Computed values

[r²SCAN ΔSCF on HSE06 geometries] Al2O3 on As-terminated In0.5Ga0.5As(001), added S atom (bonded to 1 As at 2.39 Å, 1 Ga at 2.52 Å and 1 In at 2.54 Å; 1.3 Å into the In0.5Ga0.5As from the interface) at an As dangling bond (backed by one As, one Ga and one In) with S in place of the As (charge 0; 1.3 Å into the In0.5Ga0.5As from the interface) in a stack (remark: atoms' shifts narrowly missed their lab check; one small model of the interface; the alloy is an ordered stand-in): core-level S 2p3/2 binding energy (from the valence band maximum of In0.5Ga0.5As, calibrated to one measured line) = 161.62 eV
[HSE06 ΔSCF on r²SCAN+rVV10 geometries] hydroxylated monoclinic ZrO2(-111), with 4.5 bridging OH per nm², S atom (bonded to 2 H, and to Zr of the surface; donating an H bond to O) of intact adsorbed H2S, coverage 0.75 per nm² (remark: its lab check passed, but had no case like this; at best metastable, as a reacted form is lower): core-level S 2p3/2 binding energy (from the vacuum level of the adsorbate-free surface, calibrated to one measured line) = 168.76 eV
[r²SCAN ΔSCF on r²SCAN+rVV10 geometries] amorphous HfO2 surface with OH at an areal density of 6.7 nm⁻², S atom (bonded to 4 F) of intact adsorbed SF4, areal coverage of 0.84 per square nanometer (remark: its lab check passed, but had no case like this; one small patch, and a learned potential made the glass; less sure, as electrons probably drifted into a level that the hole pulls down; functionals disagree widely): core-level S 2p3/2 binding energy (from the vacuum level of the adsorbate-free surface, calibrated to one measured line) = 174.97 eV
[r²SCAN ΔSCF on r²SCAN+rVV10 geometries] bare β-Si3N4(0001), S atom (in F2S; bonded to 2 F, and to 2 N of the surface) of reacted SF6 (split into F2S (on N) and 4 × F (on Si)), coverage 0.67 per nm² (remark: its lab check passed, but had no case like this; the surface is metastable, as it has a lower form; other products may be lower): core-level S 2p3/2 binding energy (from the vacuum level of the adsorbate-free surface, calibrated to one measured line) = 174.91 eV
[PBEsol ΔSCF on r²SCAN+rVV10 geometries] hydroxylated bixbyite In2O3(111), with 3.4 bridging OH per nm², S atom (in SH; bonded to H, and to 2 In of the surface) of the adsorbed product of the step OH* + H2S → SH* + H2O, coverage 0.56 per nm² (remark: its lab check passed, but had no case like this; the product may have lower forms): core-level S 2p3/2 binding energy (from the vacuum level of the adsorbate-free surface, calibrated to one measured line) = 166.52 eV